When AlBN$_2$ (R3m, rhombohedral) is calculated with rev-vdW-DF2, the formation energy is -1.1 eV per atom.
When CuInI4 (P-3m1) is calculated with MACE-MPA-0 (machine-learned potential) (remark: doubtful: it includes the strain energy of another functional's geometry), the formation energy is -0.4 eV per atom.